Calculated properties

Formula; Space group; Case; Theory; Result
hafnium silicide Hf3Si2; P4/mbm; -; vdW-DF-cx; density of states within about 0.2 eV of the Fermi energy 0.714 states/eV per atom
BaAuZn2; R3m; -; WC; "density of states within about 0.2 eV of the Fermi energy 0.544 states/eV per atom; ⟨vF⟩ 5.679 10⁵ m/s"
rocksalt ThN; Fm-3m; -; HSE06 hybrid DFT; "density of states within about 0.2 eV of the Fermi energy 0.384 states/eV per atom; ⟨vF⟩ 9.245 10⁵ m/s"
intermetallic ZrAu; P4/mmm; -; HSE06 hybrid DFT; "density of states within about 0.2 eV of the Fermi energy 0.923 states/eV per atom; ⟨vF⟩ 5.921 10⁵ m/s"
intermetallic Ti5Cu; Cmmm; -; optB88-vdW; density of states within about 0.2 eV of the Fermi energy 1.565 states/eV per atom
hafnium lead nitride Hf2PbN; P63/mmc; -; HSE12s; density of states within about 0.2 eV of the Fermi energy 0.338 states/eV per atom
Sc3Sb2Se; Immm; -; optB88-vdW; density of states within about 0.2 eV of the Fermi energy 0.410 states/eV per atom
intermetallic Mg2PtCu; Cmmm; fixed Mg2PtPd cell; DFT (PBEsol); "density of states within about 0.2 eV of the Fermi energy 0.331 states/eV per atom; direction-averaged Drude plasma frequency 6.872 eV; ⟨ρλ⟩ (orientational average) 10.04 10⁻¹⁶ Ω m²"
ScCuSi; P-62m; on the lattice of ScRuSi; DFT (PBEsol); density of states within about 0.2 eV of the Fermi energy 0.644 states/eV per atom
LaLiAuAg; R3m; on the lattice of LaPdAuAg; r2SCAN meta-GGA; "density of states within about 0.2 eV of the Fermi energy 0.877 states/eV per atom; ⟨vF⟩ 2.670 10⁵ m/s; direction-averaged Drude plasma frequency 2.999 eV; intraband plasma frequency ωp (E ∥ ab) 3.249 eV; ωp ∥ c 2.425 eV; ⟨ρλ⟩ (orientational average) 18.08 10⁻¹⁶ Ω m²"
zirconium niobium carbide ZrNb3C4; Pm-3m; -; HSE06 hybrid DFT; density of states within about 0.2 eV of the Fermi energy 0.297 states/eV per atom
YIr4In; F-43m; -; DFT (PBEsol); "density of states within about 0.2 eV of the Fermi energy 1.027 states/eV per atom; direction-averaged Drude plasma frequency 3.450 eV; ⟨ρλ⟩ (orientational average) 11.56 10⁻¹⁶ Ω m²"
intermetallic SrCd2Ga2; I4/mmm; -; HSE06 hybrid DFT; density of states within about 0.2 eV of the Fermi energy 0.327 states/eV per atom
calcium nickel phosphide Ca2NiP; Amm2; -; mBEEF; "density of states within about 0.2 eV of the Fermi energy 0.693 states/eV per atom; ⟨vF⟩ 2.448 10⁵ m/s"
CuAl5; P-3m1; -; DFT (PBEsol); "density of states within about 0.2 eV of the Fermi energy 0.416 states/eV per atom; direction-averaged Drude plasma frequency 9.213 eV; intraband plasma frequency ωp (E ∥ ab) 9.799 eV; ωp ∥ c 7.913 eV; ⟨ρλ⟩ (orientational average) 6.499 10⁻¹⁶ Ω m²; bulk resistivity × MFP, basal plane 5.855 10⁻¹⁶ Ω m²"
sodium iridium fluoride NaIrF6; R-3m; -; DFT (PBEsol); "density of states within about 0.2 eV of the Fermi energy 0.837 states/eV per atom; spin polarization around the Fermi energy -99.99 %; largest on-site spin moment 0.984 μ_B"